Calculated properties

compound  space group  theory  result
monoclinic Ag2B2Se3S  C2  r²SCAN  rms displacement along one axis at 0 K (Ag) 0.051 Å; rms displacement along one axis at 0 K (B) 0.060 Å; rms displacement along one axis at 0 K (Se) 0.041 Å; rms displacement along one axis at 0 K (S) 0.049 Å
tetragonal Y2MnO4(AsO4)  I-4m2  r2SCAN+U  rms displacement along one axis at 0 K (Y) 0.035 Å; rms displacement along one axis at 0 K (Mn) 0.037 Å; rms displacement along one axis at 0 K (As) 0.034 Å; rms displacement along one axis at 0 K (O) 0.060 Å
Ag2CdSiTe2Se2  C2  r2SCAN+rVV10  rms displacement along one axis at 0 K (Ag) 0.058 Å; rms displacement along one axis at 0 K (Cd) 0.050 Å; rms displacement along one axis at 0 K (Si) 0.051 Å; rms displacement along one axis at 0 K (Te) 0.044 Å; rms displacement along one axis at 0 K (Se) 0.047 Å
triclinic TeSe  P1  r2SCAN+rVV10  rms displacement along one axis at 0 K (Te) 0.043 Å; rms displacement along one axis at 0 K (Se) 0.048 Å
tetragonal CuHg2BS4  I-4  r²SCAN  rms displacement along one axis at 0 K (Cu) 0.053 Å; rms displacement along one axis at 0 K (Hg) 0.044 Å; rms displacement along one axis at 0 K (B) 0.060 Å; rms displacement along one axis at 0 K (S) 0.049 Å
tetragonal ZnMnTe2  P-4m2  r2SCAN+rVV10  rms displacement along one axis at 0 K (Zn) 0.052 Å; rms displacement along one axis at 0 K (Mn) 0.052 Å; rms displacement along one axis at 0 K (Te) 0.042 Å
monoclinic Cu2ZnGeTeS3  Cm  r²SCAN  rms displacement along one axis at 0 K (Cu) 0.052 Å; rms displacement along one axis at 0 K (Zn) 0.049 Å; rms displacement along one axis at 0 K (Ge) 0.041 Å; rms displacement along one axis at 0 K (Te) 0.038 Å; rms displacement along one axis at 0 K (S) 0.050 Å
Bi2MgTiO6  R3  r²SCAN  rms displacement along one axis at 0 K (Bi) 0.033 Å; rms displacement along one axis at 0 K (Mg) 0.049 Å; rms displacement along one axis at 0 K (Ti) 0.039 Å; rms displacement along one axis at 0 K (O) 0.058 Å
SiPN3  P21  r²SCAN  rms displacement along one axis at 0 K (Si) 0.039 Å; rms displacement along one axis at 0 K (P) 0.036 Å; rms displacement along one axis at 0 K (N) 0.051 Å
monoclinic KBPO4F  Cc  r²SCAN  rms displacement along one axis at 0 K (K) 0.063 Å; rms displacement along one axis at 0 K (B) 0.053 Å; rms displacement along one axis at 0 K (P) 0.042 Å; rms displacement along one axis at 0 K (O) 0.059 Å; rms displacement along one axis at 0 K (F) 0.065 Å
tetragonal AgCuHgSiS4  I-4  r²SCAN  rms displacement along one axis at 0 K (Ag) 0.054 Å; rms displacement along one axis at 0 K (Cu) 0.055 Å; rms displacement along one axis at 0 K (Hg) 0.046 Å; rms displacement along one axis at 0 K (Si) 0.048 Å; rms displacement along one axis at 0 K (S) 0.052 Å
rhombohedral TiP2Se6  R3  r2SCAN+rVV10  rms displacement along one axis at 0 K (Ti) 0.046 Å; rms displacement along one axis at 0 K (P) 0.047 Å; rms displacement along one axis at 0 K (Se) 0.046 Å
orthorhombic Sr2GeO4  Ama2  r²SCAN  rms displacement along one axis at 0 K (Sr) 0.044 Å; rms displacement along one axis at 0 K (Ge) 0.038 Å; rms displacement along one axis at 0 K (O) 0.063 Å
monoclinic Ag2Ga2Te3S  C2  r2SCAN+rVV10  rms displacement along one axis at 0 K (Ag) 0.054 Å; rms displacement along one axis at 0 K (Ga) 0.046 Å; rms displacement along one axis at 0 K (Te) 0.041 Å; rms displacement along one axis at 0 K (S) 0.054 Å
triclinic BaAg2SiSeS3  P1  r²SCAN  rms displacement along one axis at 0 K (Ag) 0.056 Å; rms displacement along one axis at 0 K (Ba) 0.043 Å; rms displacement along one axis at 0 K (Si) 0.049 Å; rms displacement along one axis at 0 K (Se) 0.045 Å; rms displacement along one axis at 0 K (S) 0.055 Å
monoclinic CsVP2S7  C2  r²SCAN  rms displacement along one axis at 0 K (Cs) 0.058 Å; rms displacement along one axis at 0 K (V) 0.050 Å; rms displacement along one axis at 0 K (P) 0.051 Å; rms displacement along one axis at 0 K (S) 0.060 Å
rhombohedral SrGa2As2O7  R32  r²SCAN  rms displacement along one axis at 0 K (Sr) 0.044 Å; rms displacement along one axis at 0 K (Ga) 0.040 Å; rms displacement along one axis at 0 K (As) 0.042 Å; rms displacement along one axis at 0 K (O) 0.068 Å
trigonal Bi3Mn4O12(NO3)  P312  r2SCAN+U+rVV10  rms displacement along one axis at 0 K (Bi) 0.031 Å; rms displacement along one axis at 0 K (Mn) 0.035 Å; rms displacement along one axis at 0 K (N) 0.059 Å; rms displacement along one axis at 0 K (O) 0.062 Å
monoclinic Cu2CdSiTeS3  Cm  r²SCAN  rms displacement along one axis at 0 K (Cu) 0.054 Å; rms displacement along one axis at 0 K (Cd) 0.046 Å; rms displacement along one axis at 0 K (Si) 0.048 Å; rms displacement along one axis at 0 K (Te) 0.038 Å; rms displacement along one axis at 0 K (S) 0.051 Å
monoclinic Ga2Te2S  Cc  r2SCAN+rVV10  rms displacement along one axis at 0 K (Ga) 0.046 Å; rms displacement along one axis at 0 K (Te) 0.043 Å; rms displacement along one axis at 0 K (S) 0.054 Å
monoclinic Al(SeO4)F  C2/c  r²SCAN  rms displacement along one axis at 0 K (Al) 0.045 Å; rms displacement along one axis at 0 K (Se) 0.033 Å; rms displacement along one axis at 0 K (O) 0.059 Å; rms displacement along one axis at 0 K (F) 0.056 Å
anatase-type TaON  -  r²SCAN  rms displacement along one axis at 0 K (Ta) 0.027 Å; rms displacement along one axis at 0 K (O) 0.058 Å; rms displacement along one axis at 0 K (N) 0.053 Å
orthorhombic RbV(HPO3)2  Cmc21  r2SCAN+U  rms displacement along one axis at 0 K (Rb) 0.051 Å; rms displacement along one axis at 0 K (V) 0.041 Å; rms displacement along one axis at 0 K (H) 0.128 Å; rms displacement along one axis at 0 K (P) 0.044 Å; rms displacement along one axis at 0 K (O) 0.064 Å
monoclinic MgSnAsP  Cc  r2SCAN+rVV10  rms displacement along one axis at 0 K (Mg) 0.061 Å; rms displacement along one axis at 0 K (Sn) 0.039 Å; rms displacement along one axis at 0 K (As) 0.044 Å; rms displacement along one axis at 0 K (P) 0.052 Å